{"compound": "bare α-Al₂O₃(0001) slab", "system": "ordered monolayer of C6H6O (R-OH → RO* + H*, R = phenyl, H* on a surface anion)", "method": "r²SCAN+rVV10 on rev-vdW-DF2 geometries", "remark": "not checked against measurements; a small difference, which magnifies errors", "reaction energy per added molecule (on going from 2.56 to 3.41 per nm², negative if favourable) [eV]": -2.4, "reaction energy per added molecule (on going from 3.41 to 5.11 per nm², negative if favourable) [eV]": -1.5}
{"compound": "Mo (110), bare", "system": "inhibitor layer of tris(dimethylamino)(methyl)silane (bound by SiMe(NMe2)3 → SiC5H15N2* + C2H6N*), A = 1.54 nm² per cell", "method": "optB88-vdW//r²SCAN+rVV10", "remark": "r2SCAN+rVV10 missed its lab check on layers' densities and losses", "reaction energy per added molecule (from 0 to 0.7 per nm²) [eV]": -3.37, "reaction energy per added molecule (from 0.7 to 1.3 per nm²) [eV]": -2.78, "reaction energy per added molecule (from 1.3 to 2 per nm²) [eV]": 2.64}
{"compound": "bare (111)-oriented gold surface", "system": "ordered monolayer of the thiol C4H10S (R-SH → RS* + ½ H2, R = butyl)", "method": "r²SCAN+rVV10 on rev-vdW-DF2 geometries", "remark": "not checked against measurements; without the metal adatoms that real thiolates bind; without the herringbone reconstruction; a small difference, which magnifies errors", "reaction energy per added molecule (on going from 3.92 to 4.58 per nm², negative if favourable) [eV]": -0.9, "reaction energy per added molecule (on going from 4.58 to 5.49 per nm², negative if favourable) [eV]": 0.1}
{"compound": "Ru (0001), bare", "system": "inhibitor layer of CF3COOH (bound by CF3COOH → C2O2F3* + ½ H2), A = 1.57 nm² per cell", "method": "optB88-vdW//r²SCAN+rVV10", "remark": "r2SCAN+rVV10 missed its lab check on layers' densities and losses", "reaction energy per added molecule (from 0 to 0.6 per nm²) [eV]": -1.47, "reaction energy per added molecule (from 0.6 to 1.3 per nm²) [eV]": -1.60, "reaction energy per added molecule (from 1.3 to 1.9 per nm²) [eV]": -1.76, "reaction energy per added molecule (from 1.9 to 2.5 per nm²) [eV]": -1.68, "reaction energy per added molecule (from 2.5 to 3.8 per nm²) [eV]": -1.73, "reaction energy per added molecule (from 3.8 to 4.4 per nm²) [eV]": -1.76}